formula	symmetry	case	method	remark	ħω_min of the three P normal modes (frozen host) [meV]	second-lowest of the three local vibrational mode energies of P (host atoms fixed) [meV]	energy of the highest of the three local vibrational modes of P in a frozen host lattice [meV]
TiAl (titanium monoaluminide)	P4/mmm	P bound to the Ti vacancy, P coordination: 7 Ti + 5 Al, one Al atom shifted from Al site to Ti site	r2SCAN	run without spin, though r2SCAN would give the crystal moments	20	25	30
RuAl (ruthenium monoaluminide)	Pm-3m	P bound to the Al vacancy, P with 8 Ru and 6 Al neighbors	r2SCAN	-	30	30	30